Cu2Pt5Nb (No. 139) by DFT-HSE06 (remark: doubtful: it includes the strain energy of another functional's geometry) => formation energy -0.5 eV per atom